MACE-MPA-0 (machine-learned potential) predicts that Pb2TiZrO6 in P4/mmm (remark: without LO-TO splitting) has a highest optical phonon frequency at Γ of 716 cm-1.
MACE-MPA-0 (machine-learned potential) gives GeTiO3 in Pm-3m (remark: without LO-TO splitting) a highest optical phonon frequency at Γ of 521 cm-1.
non-SCC DFTB (tight binding) predicts that C2Si in P3m1 (-3.6% biaxial strain in the (0001) plane, other dimensions held) (remark: without LO-TO splitting) has a highest optical phonon frequency at Γ of 1234 cm-1.
MACE-MPA-0 (machine-learned potential) gives InGa3AlSbAs4 in Cm (remark: without LO-TO splitting) a highest optical phonon frequency at Γ of 324 cm-1.
DFT-PBEsol gives CuGaSSe in Pmm2 (remark: without LO-TO splitting) a highest optical phonon frequency at Γ of 320 cm-1.
DFT-PBE gives Sr2CaMoO6 in Fm-3m (at 4.5 GPa) (remark: without LO-TO splitting) a highest optical phonon frequency at Γ of 850 cm-1.
GFN1-xTB (tight binding) gives NbWSe4 in P-6m2 (-1.2% biaxial strain in the (0001) plane) (remark: without LO-TO splitting) a highest optical phonon frequency at Γ of 301 cm-1.
DFT-PBE predicts that a sheet of NbWS4 (-1.5% biaxial strain in its plane) (remark: without LO-TO splitting) has a highest optical phonon frequency at Γ of 404 cm-1.